DFT results

r2SCAN+U gives FeGaAl2O6 [R3] a bulk modulus B of 237 GPa.
r2SCAN predicts that rhombohedral YSc2Zr2N5 [R3m, no. 160] has a D_calc of 5.85 g/cc, an E_hull (compound itself excluded from the hull) of 27 meV per atom and a DOS at EF of 0.20 per eV per atom.
PBEsol gives a (081)-oriented orthorhombic Fe2Al2SiB6 surface [Cmmm, no. 65] a γ_surf of 1.6 J/m^2.
r2SCAN gives hexagonal Ba2CeO4 [P-62m, no. 189] a D_calc of 6.33 g/cc, an E_hull (compound itself excluded from the hull) of 18 meV per atom and an energy of cohesion of 6.00 eV per atom.
r2SCAN gives Sc4HfTiN6 [C2] a D_calc of 6.15 g/cc, an E_hull (compound itself excluded from the hull) of 19 meV per atom, an energy of cohesion of 6.79 eV per atom and a DOS at EF of 0.22 per eV per atom.
optB86b-vdW gives tetragonal CsK8Br [P4/nmm, no. 129] a ΔEf of -0.4 eV per atom.
r2SCAN predicts that rhombohedral NbMo2C2 [R-3m, no. 166] has a G of 121 GPa and a Young's modulus of elasticity of 318 GPa.
r2SCAN predicts that monoclinic Be5Al6O14 [P21, no. 4] has a D_calc of 3.53 g/cc and an energy of cohesion of 6.31 eV per atom.
r2SCAN gives L12 VRh3 a G of 170 GPa and a Young's modulus of elasticity of 425 GPa.
the bands' velocities (r2SCAN, with PBEsol's spin-orbit correction) gives tetragonal ZrPdPt2 [P4/mmm, no. 123] (spin-orbit: if heavy) a plasma frequency ωp (r²SCAN, with any spin-orbit correction) of 2.40 eV.
Boltzmann equation in r2SCAN+rVV10 predicts that tetragonal In2AsP [P-4m2, no. 115] has a lattice thermal conductivity anisotropy ratio κ_max/κ_min at 300 K (BTE, r2SCAN) of 1.07, a r2SCAN BTE phonon thermal conductivity κph in the direction of poorest heat conduction at 300 K of 36.00 W/(m·K), an average frequency-normalised phonon broadening at 300 K from r2SCAN including dispersion interactions of 0.8 % and an orientation-averaged phonon thermal conductivity at 300 K from r²SCAN Boltzmann transport calculations of 37.78 W/(m·K).
DD-RSH-CAM with spin-orbit coupling gives cubic GaSCl [P213, no. 198] a calculated lowest direct band-to-band transition energy minus band gap in DD-RSH-CAM of 0.00 eV.
r2SCAN gives tetragonal LuTaO4 [I41/a, no. 88] a total magnetic moment per atom of 0.0 Bohr magnetons per atom.
harmonic phonons in HSE06 (as a correction to r2SCAN's) gives cubic Y3ScO6 [Ia-3, no. 206] a ⟨ωph⟩ (HSE06) of 333 cm-1, a vibrational zero-point energy (ZPE) with the HSE06 hybrid functional of 62.0 meV per atom, a lowest HSE06 phonon frequency among modes that double the primitive cell (negative if imaginary) of 78 cm-1 and an upper limit of the phonon spectrum calculated with HSE06 of 635 cm-1.
r2SCAN gives rhombohedral Zr2B2C [R-3m, no. 166] an intrinsic resistivity at 300 K of 8 μΩ·cm.
r2SCAN gives hexagonal Ca3ZnAl2Si3 [P-62m, no. 189] a D_calc of 2.71 g/cc, an E_hull (compound itself excluded from the hull) of -10 meV per atom, an energy of cohesion of 3.70 eV per atom and a DOS at EF of 0.30 per eV per atom.
HSE06 predicts that monoclinic AgMgF5 [C2/c, no. 15] (wavelength: 193) has a refractive index n at 193 nm from the HSE06 band structure of 2.10 and a Δn at 193 nm (HSE06 bands) of 1.139.
r2SCAN+rVV10 gives monoclinic HgGa2S2 [C2/m, no. 12] a D_calc of 5.86 g/cc and an energy of cohesion of 3.14 eV per atom.
r2SCAN+rVV10 gives β-SrCN2 [R-3m] a D_calc of 3.12 g/cc, an E_hull (compound itself excluded from the hull) of -392 meV per atom and an energy of cohesion of 5.81 eV per atom.
rev-vdW-DF2 predicts that rhombohedral CdAs2Cl2 [R-3m, no. 166] has a calculated band gap Eg of 0.8 eV.
r2SCAN gives Zr2S3Cl [R-3m] (remark: the magnetic order is undecided) a total magnetic moment per atom of 0.0 Bohr magnetons per atom.
r2SCAN predicts that tetragonal Hf2GeSiTe2 [P-4m2, no. 115] has a D_calc of 8.43 g/cc, an E_hull (compound itself excluded from the hull) of 10 meV per atom, an energy of cohesion of 5.07 eV per atom and a DOS at EF of 0.21 per eV per atom.
r2SCAN predicts that a (21-31)-oriented phenakite-type Be2GeO4 surface has a γ_surf of 1.3 J/m^2.
HSE06 predicts that tetragonal ReGaSi [P4/nmm, no. 129] has a calculated band gap Eg of 0.7 eV.
r2SCAN gives the (10-1) surface of HfNb2O7 [C2/c] a γ_surf of 1.0 J/m^2.
r2SCAN predicts that tetragonal Ag2ZnI4 [I-4, no. 82] has a total magnetic moment per atom of 0.0 Bohr magnetons per atom.
r2SCAN+rVV10 gives cubic Sr3LuBi3 [P213, no. 198] (temperature: 300) a c-axis κ_lat at 300 K from first-principles Boltzmann transport (r²SCAN) of 0.62 W/(m·K).
Boltzmann equation in r2SCAN gives PdPtS2 [P42/m] (temperature: 300) an orientation-averaged phonon thermal conductivity at 300 K from r²SCAN Boltzmann transport calculations of 23.38 W/(m·K), a r2SCAN BTE phonon thermal conductivity κph in the direction of poorest heat conduction at 300 K of 23.04 W/(m·K), a lattice thermal conductivity anisotropy ratio κ_max/κ_min at 300 K (BTE, r2SCAN) of 1.04, a r2SCAN average phonon linewidth-to-frequency ratio at 300 K of 0.2 % and a ratio of coherence conductivity κc to total lattice thermal conductivity κL at 300 K (BTE with the r2SCAN functional) of 0.47 %.
r2SCAN+rVV10 predicts that a (10-12)-oriented hexagonal U2Mo surface has a γ_surf of 2.7 J/m^2.
HSE06 predicts that cubic Tb2Pd2O7 [Fd-3m, no. 227] has a ΔEf of -1.9 eV per atom.
r2SCAN+U predicts that orthorhombic MgAlVO4 [Imma, no. 74] has a maximum magnetic moment on an individual atom of 1.54 Bohr magnetons, a spontaneous magnetization of 0.00 T and an energy of the lowest non-ferromagnetic order relative to the ferromagnetic state of -2 meV per magnetic atom.
HSE06 gives trigonal LiGaGe2Si5As2 [P3m1, no. 156] a calculated smallest direct gap of 0.16 eV.